Crystal  Space group  System  Functional  Remark  Result  experiment
Cs<sub>3</sub>NaW<sub>2</sub>O<sub>8</sub>  P-3m1, No. 164  -  DFT-r2SCAN  -  cell volume per atom 20.7 Å^3/atom  -
(2/3 CN + 1/3 P)/3C-SiC(111) (C face, ε = −2.5%)  -  -  Ours   (LDA)  counted from the hydrogen-terminated face  surface stress change -4.93 N/m  -
ZnBeS<sub>2</sub>  P3m1, No. 156  -  r²SCAN+rVV10  -  magnetization M 0.00 Bohr magnetons per atom  -
BAs, doped with 10^18.45 cm⁻³ Be, grown at 900 °C with anion share 1  -  -  Ours   (r²SCAN)  -  log10 of the free hole concentration p in cm⁻³ 18.33; supersaturation Δμ -0.483 eV  -
ZrIrSn  P-62m, No. 189  (10-10) face  DFT-r2SCAN  -  E<sub>surf</sub> 1.71 J/m^2  -
V<sub>2</sub>Si<sub>2</sub>O<sub>9</sub>  P-3m1, No. 164  -  DFT-r2SCAN  -  ε<sub>elec</sub> from r2SCAN 2.79  -
Si: silicon with 2 Pt and 2 H added, structure fcfb01  -  -  DFT-r2SCAN  -  energy difference ΔE with respect to the starting configuration -1.56 eV  -
cotunnite (PbCl<sub>2</sub>)  -  -  r²SCAN+rVV10  -  ρ 5.97 g cm⁻³; formation energy ΔE<sub>cp</sub> relative to the most competing phases -754 meV/atom; E<sub>coh</sub> 3.37 eV/atom  density 5.85 g/cm³ (cotunnite), cohesive energy 2.74 eV per atom (heats of formation)
CaRh<sub>2</sub>B<sub>2</sub>  Fddd, No. 70  -  r²SCAN+rVV10  -  magnetization M 0.00 Bohr magnetons per atom  -
WSe2, doped with 10^20.54 cm⁻³ Nb, grown at 1100 °C with anion share 0.6  -  -  VASP (PBEsol with hybrid band edges)  an upper limit  decimal logarithm of the compensation charge density in cm⁻³ 12  -
BaIn<sub>2</sub>SiTe<sub>6</sub>  I422, No. 97  (110) face  r²SCAN+rVV10  -  E<sub>surf</sub> 0.31 J/m^2  -
GaAs:Be ([Be] = 10^19.28 cm⁻³, growth temperature 550 °C, anion share 0.7)  -  -  Ours   (r²SCAN)  -  log10 of the free hole concentration p in cm⁻³ 19.28; decimal logarithm of the compensation charge density in cm⁻³ 12.49; supersaturation Δμ -0.359 eV  -
rock-salt ThAs  -  -  DFT-r2SCAN  -  theoretical bandgap energy 0.00 eV  -
4H-SnSe<sub>2</sub>  P6<sub>3</sub>mc, No. 186  -  optB86b-vdW  -  magnetization M 0.00 Bohr magnetons per atom  -
Hg-doped Al<sub>6</sub>Ga<sub>27</sub>In<sub>3</sub>N<sub>36</sub>  -  -  VASP (PBE+U)  -  energy barrier for hole capture 0.326 eV; C<sub>n</sub>,rad 0.263 10⁻¹³ cm³/s  -
hBN with C on B(0,-1) B(1,-1) B(1,1) N(0,-2) N(0,0) N(1,0)  -  -  Ours   (PBE)  -  zero-phonon energy E<sub>ZPL</sub> 1.825 eV; total HR factor (S) 2.02; dipole moment change on excitation 12.6 D; triplet level above the ground state 1.50 eV  -